BaSr3Cd4In4 in Pm was studied in r2SCAN, where its average volume per atom equals 30.2 Å³/atom.
Sn3Pb3S2Se4 in C2 (-0.5% (010) biaxial strain) was studied in r2SCAN+SOC, where its average volume per atom equals 27.5 Å³/atom.
Within mBEEF, LaScGa2 in P4/mmm (+0.5% [001] uniaxial strain) is found to have an average volume per atom of 22.4 Å³/atom.
Mg3Zn2S5 in I-4m2 was studied in LDA, where its average volume per atom equals 20.9 Å³/atom.